Formula & System & Method & Remark & Only stable charge state within the gap of amorphous La$_{2}$O$_{3}$ [e] \\
\hline
La_Si near the a-La$_{2}$O$_{3}$/a-SiO$_{2}$ interface & a-SiO$_{2}$ side, 0.6 Å from interface 1, site with 4 O nearest neighbors & HSE06 & one site in one model; shallow levels aren't counted & -1 \\